Simulation summary

Compound; Space group; Case; Theory; Remark; Result
Na2AgAs; Cmcm, #63; (100) surface plane, top layer Na, then AgAs, from the bulk band edges; HSE; -; E_vac − E_VBM 3.00 eV
zincblende CdTe; F-43m, #216; Ag_{Cd}-Va_{Te} associate; HSE; -; "metastable trap level E_t − E_v (0/1−) 0.85 eV; metastable trap depth E_c − E_t (0/1−) 0.67 eV"
Cr2(SO4)3; R-3; (0001) surface, ending in CrO3 over 3 O, from the bulk band edges; r²SCAN+U; -; E_vac − E_VBM 8.30 eV
ICl3; P2_1/c, #14; -; r²SCAN+rVV10; -; "computed minimum direct energy gap 2.19 eV; bandgap calculated with spin–orbit coupling (SOC) 2.09 eV"
bixbyite Y2O3; -; N_{O}-Si_{Y} associate; PBE0; -; "E_bind for N_{O}^{•••} + Si_{Y}^{•} ⇌ (N_{O}-Si_{Y})^{••••} (isolated defects minus complex) 1.73 eV; E_bind for N_{O}^{••} + Si_{Y}^{•} ⇌ (N_{O}-Si_{Y})^{•••} (isolated defects minus complex) 1.28 eV; E_bind for N_{O}^{•} + Si_{Y}^{•} ⇌ (N_{O}-Si_{Y})^{••} (isolated defects minus complex) 1.39 eV; E_bind for N_{O}^{×} + Si_{Y}^{•} ⇌ (N_{O}-Si_{Y})^{•} (isolated defects minus complex) 0.84 eV; E_bind for N_{O}′ + Si_{Y}^{•} ⇌ (N_{O}-Si_{Y})^{×} (isolated defects minus complex) 0.95 eV; E_bind for N_{O}′ + Si_{Y}′ ⇌ (N_{O}-Si_{Y})′′ (isolated defects minus complex) 0.53 eV"
Cu2HgSnSe2S2; C2, #5; (110) surface plane, top layer Hg, then Se; r²SCAN; -; electron work function 5.42 eV
Ag2Ga2Te3S; C2, #5; (110) surface plane, top layer S, then Ga, from the bulk band edges; HSE; -; E_vac − E_VBM 5.77 eV
Cu2TiAl; Fm-3m; neutral Al vacancy, Al-rich; r²SCAN; ends as Cu on Al's site beside a vacancy of Cu; defect formation enthalpy ΔH_f 1.82 eV
Sc2Hf3N4; P-3m1, #164; (0001) surface plane, top layer Hf, then N; r²SCAN; -; mean of the two principal surface stresses (tension positive) 2.5 N/m
Ni2Te3O8; C2/c, #15; (100) surface plane, top layer half a plane of O, then half a plane of Te, half a plane of O and O, from the bulk band edges; HSE; -; E_vac − E_VBM 6.33 eV
Ba3Ti3O6(BO3)2; P-62m; B and Ti on each other's sites, charge: 0; r²SCAN; ends as another defect, in which an exchanged atom lies far from the site that it was given; energy cost of swapping two nearby atoms 2.82 eV
HfSnO4; Cmmm; (100) surface, ending in O over HfSnO2, from the bulk band edges; r²SCAN; -; E_vac − E_VBM 7.83 eV